Compound; Case; Functional; Remark; Result
conversion of surface-bound CH₃OH to surface-bound CH₂OH and one H adatom on Mo(321) with acac preadsorbed at an areal density of 1.8 nm⁻²; 1.67 nm² cell, acac: acetylacetonate; r2SCAN+rVV10//rev-vdW-DF2; "the same calculation in rev-vdW-DF2 missed its lab check on clean surfaces' barriers; the layer has a lower arrangement that the search missed"; "reaction barrier measured from the adsorbed reactant 0.74 eV; reverse activation energy relative to the separately adsorbed products 1.58 eV"
the reaction Ni(tmeda)* → Ni* + tmeda* on Ni/Si-terminated NiSi(010) (axes b < a < c); tmeda: tetramethylethylenediamine; r2SCAN+rVV10//rev-vdW-DF2; the same calculation in rev-vdW-DF2 missed its lab check; reaction barrier measured from the adsorbed reactant 0.75 eV